Simulation summary

HSE06 on r2SCAN geometries predicts that an O atom (bonded to 2 In and 1 Ga; 3.86 Å from the defect) at interstitial H (charge +1; as a hydroxyl; nearest metals In at 2.6 Å, In at 2.7 Å, Ga at 3.0 Å, Ga at 3.0 Å and Zn at 3.4 Å) in amorphous InGaZnO4 (remark: such values missed their lab check; a learned potential made the glass) has an oxygen-17 quadrupolar coupling C_Q of 5.68 MHz.